DFT results

Q: What does r²SCAN give for TiIr3 on SiGe(110)?
A: The interfacial energy is 0.06 J m-2.